Calculated properties

r²SCAN run on dangling orbital on indium coordinated by two P and one O in the vicinity of the interface that Al2O3 forms with the In-terminated (001) surface of InP, 0.5 Å into the InP from interface 1, the upper cation-terminated (001) face of InP against Al2O3, total charge 0, reaction: In-H → bare In + H on a nearby anion (remark: one path at one site in one model; only H's modes are counted; not checked against measurements) finished: ΔZPE of the forward barrier for H = -0.046 eV, zero-point correction to the forward migration or reaction barrier for ²H = -0.032 eV, zero-point energy correction to the reverse barrier for hydrogen = -0.171 eV, zero-point vibrational energy correction to the reverse activation barrier, deuterium isotope = -0.121 eV, ZPE correction to the reaction energy (H) = 0.125 eV, ZPE correction to ΔE_rxn with D in place of H = 0.088 eV
r²SCAN run on an O vacancy near the interface of Al2O3 on Al0.25Ga0.75N(0001), 4.8 Å into the amorphous Al2O3 from interface 1, the Ga face, (0001), of Al0.25Ga0.75N against Al2O3, total charge +2, reaction: H in the O vacancy + H on a nearby anion → the vacancy + H2 (remark: one path at one site in one model; only H's modes are counted, with one too many at the saddle; not checked against measurements) finished: ΔZPE of the forward barrier for H = -0.139 eV, zero-point correction to the forward migration or reaction barrier for ²H = -0.098 eV, zero-point energy correction to the reverse barrier for hydrogen = -0.032 eV, zero-point vibrational energy correction to the reverse activation barrier, deuterium isotope = -0.023 eV, ZPE correction to the reaction energy (H) = -0.107 eV, ZPE correction to ΔE_rxn with D in place of H = -0.076 eV